{"formula": "Au2Tl3Ga", "sg": "Fmm2", "xc": "GGA-PBE", "remark": "doubtful: the cell and its end members may not have kept one structure", "ΔE_mix vs. I4/mcm AuTl2 and I4/mcm AuGa2 [meV/atom]": 38.24}